DFT results

Calculations on a free-standing (001) film of 6 cation layers cut from polar orthorhombic (Pca21) HfO2 (polar axis c, 1×2 cell, with 2 × (OH⁻ added on the positive face and H⁺ added on the negative face), doped with 2 Lu for Hf and 1 O vacancy per 52 Å² cell, dopants in the outermost cation layer at the polarization's positive face) with r2SCAN+rVV10 (remark: not checked against measurements; includes a lasting rearrangement of the host) yield a solution energy (taking up bixbyite Lu2O3 and giving off monoclinic HfO2) of -0.069 eV per Lu.